Simulation summary

Calculations on In2GaAlO6 [R3, rhombohedral] with MACE-MPA-0 (machine-learned potential) yield a bulk modulus K of 180 GPa.

Calculations on B2 ScAg [Pm-3m, cubic] with rev-vdW-DF2 yield a bulk modulus K of 86 GPa.

With PET-MAD-S 1.6 (machine-learned potential), we obtain for InGaBSb3 [Imm2, orthorhombic] a bulk modulus K of 58 GPa.

Calculations on Mg2Cd2Zn3Te7 [R3m, rhombohedral] with SevenNet-0+D3(BJ) (machine-learned potential) yield a bulk modulus K of 43 GPa.

With SevenNet-0 (machine-learned potential), we obtain for VMnFe4 [P63mc, hexagonal] a bulk modulus K of 156 GPa.

Calculations on Na6Te2O8FCl [Fm-3m, cubic] with SevenNet-l3i5 (machine-learned potential) yield a bulk modulus K of 30 GPa.

Calculations on Ge11Sn3 [Cm] with PET-OMAD-S (machine-learned potential) yield a bulk modulus K of 56 GPa.

Calculations on GdLaO3 [P3m1, trigonal] with SevenNet-0 (machine-learned potential) yield a bulk modulus K of 117 GPa.

Calculations on Pb4Zn4S7Se [Cm, monoclinic] with PET-OMat-S (machine-learned potential) yield a bulk modulus K of 43 GPa.

With PET-OMat-S (machine-learned potential), we obtain for Zr5Al2C3 [R-3m, rhombohedral] a bulk modulus K of 130 GPa.

With PET-OMat-S (machine-learned potential), we obtain for GaAl2BN4 [Ama2, orthorhombic] a bulk modulus K of 216 GPa.

Calculations on β-mercury [I4/mmm, tetragonal] with PET-OMat-S (machine-learned potential) (remark: doubtful: it relaxed to a cell whose proportions differ from the given one's by over 8%) yield a bulk modulus K of 4 GPa. As measured, Hg (solid, R-3m) has a bulk modulus of 38.2 GPa (isothermal).

Calculations on SnSi7 [P-43m] with r2SCAN yield a bulk modulus K of 87 GPa.

Calculations on BiRuO3 [R3c, rhombohedral] with MACE-MPA-0 (machine-learned potential) yield a bulk modulus K of 123 GPa.

Calculations on SnGe [F-43m] with r2SCAN yield a bulk modulus K of 56 GPa.

With GFN1-xTB (tight binding), we obtain for 6H-silicon carbide (initial symmetry P63mc, configuration 2) a bulk modulus K of 204 GPa. In experiments on it, the bulk modulus is 222 GPa (6H, ceramic, representative of fully dense polycrystal).

Calculations on InSb (indium antimonide) with PET-OMat-S+D3(BJ) (machine-learned potential) yield a bulk modulus K of 39 GPa. When it is measured, the bulk modulus is 46.9 GPa (298 K, from single-crystal elastic constants).

Calculations on MoSi2-type FeAl2 [I4/mmm, tetragonal] with PBEsol yield a bulk modulus K of 156 GPa.

Calculations on HfGeO4 (hafnium germanate) [Cmmm, orthorhombic] with r²SCAN+D3(BJ) yield a bulk modulus K of 242 GPa. In experiments on HfGeO4 (I41/a), the bulk modulus is 242 GPa.

With rigid-ion Morse (force field), we obtain for Zr2TiSiO8 [I-4m2] a bulk modulus K of 231 GPa.

With PET-OMAD-S (machine-learned potential), we obtain for NbSi3C2Ge2 [Cm, monoclinic] a bulk modulus K of 135 GPa.

With MACE-MPA-0 (machine-learned potential), we obtain for ordered Ti0.5Hf0.5Si2 [F222, orthorhombic] a bulk modulus K of 154 GPa.

With PET-MAD-S 1.6 (machine-learned potential), we obtain for SbBP2 [P3m1, trigonal] a bulk modulus K of 64 GPa.

With EAM (force field), we obtain for Cu2Pt3 [P-3m1, trigonal] a bulk modulus K of 204 GPa.

Calculations on Sc2O2Te [I4/mmm, tetragonal] with MACE-MPA-0 (machine-learned potential) yield a bulk modulus K of 83 GPa.

With MACE-MPA-0 (machine-learned potential), we obtain for InGaAsSb [Pmm2, orthorhombic] a bulk modulus K of 47 GPa.

With LDA, we obtain for In2GaSb2As [Imm2, orthorhombic] a bulk modulus K of 53 GPa.

Calculations on W2Nb2Si3Ge [Pmm2, orthorhombic] with PET-OMAD-S (machine-learned potential) yield a bulk modulus K of 183 GPa.

With SevenNet-l3i5 (machine-learned potential), we obtain for HfZr2N3 [C2/c, monoclinic] a bulk modulus K of 250 GPa.

With LDA, we obtain for CuAu-ordered In0.5Ga0.5P [P-4m2, tetragonal] a bulk modulus K of 79 GPa.

Calculations on FePd6In [P4/mmm, tetragonal] with PET-OMat-S (machine-learned potential) yield a bulk modulus K of 146 GPa.

Calculations on Li3Ag [Fm-3m] with PBE yield a bulk modulus K of 26 GPa.